First-principles data

With DD-r2SCAN, we obtain for Si on As's site next to a vacancy of Ga in zinc-blende GaAs in F-43m (net spin 1 μB at charge -1 and 0 μB at charge -2) (remark: one charge is never the lowest (negative U); such values missed their lab check) a relaxation energy (charge -1, from the geometry of charge -2) of 0.09 eV, a Huang Rhys factor (charge -1, from the geometry of charge -2) of 6.5, an effective phonon energy (charge -1, along the -1/-2 configuration coordinate) of 12 meV, a relaxation energy (charge -2, from the geometry of charge -1) of 0.12 eV, a Huang Rhys factor (charge -2, from the geometry of charge -1) of 8.1 and an effective phonon energy (charge -2, along the -1/-2 configuration coordinate) of 13 meV.

With DFT-r2SCAN, we obtain for a complex of Ga-site Si and Ga-site Ca in gallium nitride (GaN) (net spin 1 μB at charge +1 and 0 μB at charge 0) (remark: one charge would lose its carrier to a band; from an extrapolated curve; such values missed their lab check) a relaxation energy (charge +1, from the geometry of charge 0) of 0.20 eV and a Huang Rhys factor (charge +1, from the geometry of charge 0) of 4.6.

Calculations on a complex of Si-site Ge and Si-site B in α-quartz silica (net spin 1 μB at charge -2 and 0 μB at charge -3, in a metastable form at charge -3) with DFT-r2SCAN (remark: one charge is never the lowest (negative U); the pair isn't bound at some charges; an unsure charge correction; such values missed their lab check) yield a relaxation energy (charge -2, from the geometry of charge -3) of 1.85 eV and a relaxation energy (charge -3, from the geometry of charge -2) of 2.14 eV.

With HISS, we obtain for Se on Si's site next to Sn on Si's site in diamond cubic Si in Fd-3m (net spin 1 μB at charge +1 and 0 μB at charge 0) (remark: such values missed their lab check) a relaxation energy (charge +1, from the geometry of charge 0) of 0.02 eV, a Huang Rhys factor (charge +1, from the geometry of charge 0) of 0.52, an effective phonon energy (charge +1, along the +1/0 configuration coordinate) of 34 meV, a relaxation energy (charge 0, from the geometry of charge +1) of 0.02 eV, a Huang Rhys factor (charge 0, from the geometry of charge +1) of 0.50 and an effective phonon energy (charge 0, along the +1/0 configuration coordinate) of 33 meV.

Calculations on Hf on Al's site in theta-Al2O3 in C2/m (on the Al site with 6 O neighbours at a mean 1.93 Å, net spin 1 μB at charge 0 and 0 μB at charge -1) with DFT-HSE06 (remark: such values missed their lab check) yield a relaxation energy (charge 0, from the geometry of charge -1) of 1.73 eV, a Huang Rhys factor (charge 0, from the geometry of charge -1) of 43, an effective phonon energy (charge 0, along the 0/-1 configuration coordinate) of 35 meV, a relaxation energy (charge -1, from the geometry of charge 0) of 1.58 eV, a Huang Rhys factor (charge -1, from the geometry of charge 0) of 30 and an effective phonon energy (charge -1, along the 0/-1 configuration coordinate) of 46 meV.

Calculations on a complex of H at an interstitial site and Mg at a substitutional site in carbon (C) in Fd-3m (net spin 2 μB at charge +1 and 1 μB at charge 0) with DFT-r2SCAN (remark: from an extrapolated curve; such values missed their lab check) yield a relaxation energy (charge 0, from the geometry of charge +1) of 0.10 eV and a Huang Rhys factor (charge 0, from the geometry of charge +1) of 1.6.

Calculations on P on O's site in β-Ga2O3 in C2/m (on the O site with 4 Ga neighbours at a mean 2.01 Å, net spin 1 μB at charge +4 and 0 μB at charge +3) with DFT-HSE06 (remark: it has rearranged away from the named sites; one charge is never the lowest (negative U); the same atoms are lower as another defect; an unsure charge correction; such values missed their lab check) yield a relaxation energy (charge +4, from the geometry of charge +3) of 1.31 eV and a relaxation energy (charge +3, from the geometry of charge +4) of 1.89 eV.

Calculations on O-site C in hafnium oxide (HfO2) in Pca2_1 (on the O site with 4 Hf neighbours at a mean 2.18 Å, net spin 0 μB at charge +2 and 1 μB at charge +1, in a metastable form at charge +2) with HISS (remark: such values missed their lab check) yield a relaxation energy (charge +2, from the geometry of charge +1) of 1.51 eV, a Huang Rhys factor (charge +2, from the geometry of charge +1) of 47, an effective phonon energy (charge +2, along the +2/+1 configuration coordinate) of 28 meV, a relaxation energy (charge +1, from the geometry of charge +2) of 1.56 eV, a Huang Rhys factor (charge +1, from the geometry of charge +2) of 46 and an effective phonon energy (charge +1, along the +2/+1 configuration coordinate) of 30 meV.

Calculations on N on C's site next to a vacancy of C in 4H-SiC in P63mc (on the hexagonal site of C and the quasi-cubic site of C, net spin 0 μB at charge +1 and 1 μB at charge 0, in a metastable form at charge +1) with DFT-r2SCAN (remark: such values missed their lab check) yield a relaxation energy (charge +1, from the geometry of charge 0) of 0.51 eV, a Huang Rhys factor (charge +1, from the geometry of charge 0) of 12, an effective phonon energy (charge +1, along the +1/0 configuration coordinate) of 37 meV, a relaxation energy (charge 0, from the geometry of charge +1) of 0.57 eV, a Huang Rhys factor (charge 0, from the geometry of charge +1) of 12 and an effective phonon energy (charge 0, along the +1/0 configuration coordinate) of 41 meV.

With DD-r2SCAN, we obtain for O-site P in zinc oxide (ZnO) (net spin 0 μB at charge +3 and 1 μB at charge +2, in a metastable form at charge +3) (remark: the same atoms are lower as another defect; a lower electronic state was found; it has rearranged away from the named sites; one charge is never the lowest (negative U); from an extrapolated curve; such values missed their lab check) a relaxation energy (charge +2, from the geometry of charge +3) of 1.79 eV.

Calculations on O-site C in HZO (HfZrO4) in Pc (on the O site with 2 Hf + 2 Zr neighbours at a mean 2.19 Å, and after taking an electron on the O site with 2 Hf + 2 Zr neighbours at a mean 2.19 Å, net spin 0 μB at charge +4 and 1 μB at charge +3, in a metastable form at charge +3) with DD-r2SCAN (remark: it has rearranged away from the named sites; from an extrapolated curve; such values missed their lab check) yield a relaxation energy (charge +3, from the geometry of charge +4) of 1.23 eV and a Huang Rhys factor (charge +3, from the geometry of charge +4) of 47.

With DFT-r2SCAN, we obtain for a complex of H at an interstitial site and N-site O in beta-silicon nitride (on the N site with 3 Si neighbours at a mean 1.74 Å, net spin 0 μB at charge -2 and 1 μB at charge -3, in a metastable form at charge -2) (remark: it has rearranged away from the named sites; one charge is never the lowest (negative U); the pair isn't bound at some charges; such values missed their lab check) a relaxation energy (charge -2, from the geometry of charge -3) of 1.22 eV, a Huang Rhys factor (charge -2, from the geometry of charge -3) of 26, an effective phonon energy (charge -2, along the -2/-3 configuration coordinate) of 42 meV, an effective phonon energy (charge -3, along the -2/-3 configuration coordinate) of 40 meV and an emission width at 0 K (hole capture at charge -3) of 0.57 eV.

Calculations on In-site Zn in bixbyite indium oxide in Ia-3 (on the In site with 6 O neighbours at a mean 2.19 Å, net spin 2 μB at charge +1 and 1 μB at charge 0) with DD-r2SCAN (remark: the same atoms are lower as another defect; such values missed their lab check) yield a relaxation energy (charge +1, from the geometry of charge 0) of 0.87 eV, a Huang Rhys factor (charge +1, from the geometry of charge 0) of 28, an effective phonon energy (charge +1, along the +1/0 configuration coordinate) of 26 meV, a relaxation energy (charge 0, from the geometry of charge +1) of 1.26 eV, a Huang Rhys factor (charge 0, from the geometry of charge +1) of 38 and an effective phonon energy (charge 0, along the +1/0 configuration coordinate) of 30 meV.

Calculations on Sn on La's site in hexagonal La2O3 in P-3m1 (net spin 0 μB at charge +1 and 1 μB at charge 0, in a metastable form at charge 0) with DFT-r2SCAN (remark: one charge is never the lowest (negative U); from an extrapolated curve; such values missed their lab check) yield a relaxation energy (charge 0, from the geometry of charge +1) of 1.90 eV.

Calculations on Ti-site Os in tetragonal strontium titanate (net spin 1 μB at charge +3 and 2 μB at charge +2) with HISS (remark: depends on the cell's size; may include a distortion of the host itself; such values missed their lab check) yield a relaxation energy (charge +3, from the geometry of charge +2) of 0.91 eV, a Huang Rhys factor (charge +3, from the geometry of charge +2) of 16, an effective phonon energy (charge +3, along the +3/+2 configuration coordinate) of 47 meV, a relaxation energy (charge +2, from the geometry of charge +3) of 0.95 eV, a Huang Rhys factor (charge +2, from the geometry of charge +3) of 17 and an effective phonon energy (charge +2, along the +3/+2 configuration coordinate) of 47 meV.

Calculations on interstitial O in cubic Y2O3 in Ia-3 (net spin 0 μB at charge 0 and 1 μB at charge -1, in a metastable form at charge 0) with DFT-HSE06 (remark: a lower electronic state was found; one charge is never the lowest (negative U); such values missed their lab check) yield a relaxation energy (charge 0, from the geometry of charge -1) of 2.84 eV.

With HISS, we obtain for Li on Zn's site next to Sn on In's site in InGaZnO4 in P2/m (with its cations ordered, on the In site with 6 O neighbours at a mean 2.19 Å, net spin 2 μB at charge +2 and 1 μB at charge +1) (remark: the pair isn't bound at some charges; from an extrapolated curve; such values missed their lab check) a relaxation energy (charge +2, from the geometry of charge +1) of 1.19 eV and a Huang Rhys factor (charge +2, from the geometry of charge +1) of 34.